rev-vdW-DF2 gives the band of the antisymmetric Si-O stretch of OH bonded to Si (mixed with the bend of OH bonded to Si; one mode per cell) at the reacting site before the step O-H* + (O)2Hf(C5H5)(NMe2)* → (O)3Hf(C5H5)* + HNMe2 (earlier: HfCp(NMe2)3 binds at O-H and loses NMe2 as HNMe2, then the grafted group loses NMe2 as HNMe2 to another O-H) on amorphous SiO2 surface model (OH coverage = 4.1 nm⁻²) (1.5 nm² cell) (remark: not checked against measurements; one small patch, and a learned potential made the glass) an IR intensity per cell with the field normal to the surface of 8.0 km/mol.
rev-vdW-DF2 predicts that the transition state for diffusion of F into the Mo/Si-terminated tetragonal MoSi2(110) surface (the most weakly bound atom of an adsorbed layer of 5.6 F atoms/nm² (3 per cell), with the others left on the surface, between its most stable site on the surface and that 2.15 to 4.3 Å deep) (remark: the saddle leads to a state with a displaced host atom) has a height h of F above the top atoms of the bare surface of -2.74 Å, a r(F–nearest Mo) of 2.13 Å, a r(F–nearest Si) of 2.36 Å, a r(F···F) to the closest other F in the layer of 5.88 Å and an atoms-in-molecules (AIM) charge of fluorine of -0.77 e.